NaLiTaNbS6 [R3]
functional: DFT (LDA)
remark: doubtful: it includes the strain energy of another functional's geometry
formation energy referenced to the R3 phases of Li$_{2}$TaNbS$_{6}$ and Na$_{2}$TaNbS$_{6}$: 12.24 meV per atom